formula & space group & method & lowest optical phonon at the zone centre (negative if imaginary) [cm⁻¹] \\
\hline
SrPd4Bi2 & P4_2/mnm & DFT (PBEsol) & 37.09 \\
Ba8Sr6Ir & R-3 & PET-OMAD-S (machine-learned potential) & 30.05 \\
Co2NiAl3 & P3m1 & DFT (PBEsol) & 81.28 \\
FrRb4H5 & Immm & PET-MAD-S 1.6 (machine-learned potential) & 33.23 \\
Hf5Ru4Zn & P4/mmm & DFT (PBEsol) & 49.36 \\
VSi2O6 & C2/c & DFT (PBEsol) & 97.30 \\
ordered Hf0.5Ti0.5As0.5P0.5 & P-3m1 & PET-MAD-S 1.6 (machine-learned potential) & 100.5 \\
AgBrCl & Cm & rVV10 & 69.96 \\